Calculated properties

Calculations on orthorhombic perovskite CaCrO3 with r2SCAN+rVV10 (remark: not the ground state) yield a net spin moment of 0.40 μB per atom.

Calculations on ZnGa2Se2S2 [P-42m, no. 111] with PBEsol yield an a-axis length of 5.297 angstrom, a c-axis length of 10.86 angstrom, a density ρ of 4.653 g/cm3, an average distance from each atom to its closest neighbor of 2.357 angstrom and an average distance d_avg from Ga to the 4 nearest atoms of 2.361 angstrom.

With PBEsol, we obtain for U2O2Te [I4/mmm] an a-axis length of 3.878 angstrom and a c-axis length of 12.15 angstrom. When it is measured, a = 3.964, c = 12.564 Å (tetragonal).

Calculations on ZrRhP [Pnma, no. 62] with TM yield an electronic density of states near the Fermi level (within about 0.4 eV) of 0.278 states/eV per atom.

Calculations on the point defect Zn_Mg^{×} in ordered Mg0.25Cd0.25Zn0.5O [P-42m, no. 111] (32-atom supercell) with r2SCAN yield an average outward displacement of the defect's nearest neighbors of 0.009 angstrom and a maximum change in position of a host atom of 0.015 angstrom.

With LDA, we obtain for the Sc5GaTe4 (110) surface [I4/m, no. 87] (slab thickness = 12.9 Å) a calculated bandgap energy of 0.00 eV.

Calculations on the point defect C_i^{×} in YNi3AlB [P6/mmm, no. 191] (vs. pure elements, 36 atoms/cell) with SevenNet-l3i5 (machine-learned potential) yield an energy of formation of 1.12 eV.

With HSE06, we obtain for the point defect Re_W (site 3 of 3) in W5Al2C3 [R-3m, no. 166] (1 out of 20) (remark: doubtful: the cells may differ in a second way, such as a distortion that only some of them made, so their differences needn't come from the stated change) an electronic density of states near the Fermi level (within about 0.4 eV) of 0.418 states/eV per atom.

Calculations on a 2D sheet of tin(II) iodide [C2/m, no. 12] (2-layer-thick film) with rVV10 yield an electron affinity χ of 4.11 eV.

With HSE06, we obtain for the Pt2CuIn (100) surface [I4/mmm, no. 139] (slab thickness = 8.1 Å) (remark: doubtful: the k-mesh, or the interpolation on it, may be too coarse) a work function φ of 4.67 eV.

With vdW-DF-C09, we obtain for Sc4CN [P2/m, no. 10] an electronic density of states near the Fermi level (within about 0.4 eV) of 0.797 states/eV per atom.

Calculations on ordered Mg0.5Zn2.5BN3 [I4/mmm, no. 139] with HSE06 yield a calculated bandgap energy of 0.00 eV.